Computed values

Q: What does r2SCAN+rVV10 give for NaCaAcCl6 in P-31c?
A: The field gradient Vzz (Na) is 0.22 ×10²¹ V/m², the field gradient's asymmetry (Na) is 0.00, the quadrupole coupling size (Na) is 0.549 MHz, the highest NQR line (Na) is 0.274 MHz, the field gradient Vzz (Ca) is 0.63 ×10²¹ V/m² and the field gradient's asymmetry (Ca) is 0.00.

Q: What does r2SCAN give for RuIr₂Cu in P4/mmm?
A: The mean interband ε2 from 800 to 2500 nm is 84.

Q: What does r2SCAN + spin-orbit coupling give for C4H8Br2CdO4Pb2 in P-1?
A: The valence spin splitting is 0.00 meV, the valence spin splitting coefficient α is 0.00 eV Å, the conduction spin splitting is 0.00 meV and the conduction spin splitting coefficient α is 0.00 eV Å.

Task: estimate the r2SCAN+rVV10 result for ZnInBr₃ in P1.
Answer: electron density of states mass 1.1 m_e, effective density of conduction states at 300 K 2.9e+19 per cm³, distance to the next conduction band 0.06 eV, hole mass 2.5 m_e, hole density of states mass 3.6 m_e and effective density of valence states at 300 K 1.7e+20 per cm³